DFT results

## F/NH-terminated amorphous Si3N4 (4.3 F nm⁻², 4.3 NH nm⁻²), reaction Hf(OtBu)4 → Hf(OtBu)3* + OtBu* (opening one of the surface's Si-N bonds; Hf(OtBu)4 = tetrakis(tert-butoxo)hafnium), 1.16 nm² cell
r²SCAN+rVV10 results
remark: this method missed its lab check on barriers; a higher saddle may lie on the way; crowded by its periodic images; its edge-sharing tetrahedra may be unusually reactive; one patch of a glass that a learned potential made; the slab has a lower form
activation barrier (from the adsorbed state): 0.61 eV
transition-state energy (relative to the separated reactants): -0.64 eV